Calculated properties

[DD-PBE0] peroxide O-O dimer (self-trapped holes, defect charge +2) in amorphous In-Zn-O (5:1 In:Zn), on atoms within a few Å of an O site at the top of the valence band, originally bonded to Zn at 1.97 Å, Zn at 1.98 Å, In at 2.18 Å, Zn at 2.19 Å, In at 2.61 Å, Fermi level at the conduction band minimum, against the perfect film (remark: a learned potential made the glass; not checked against measurements, and a related check on crystals missed; one site in one model): defect formation energy, q = +2 = 2.41 eV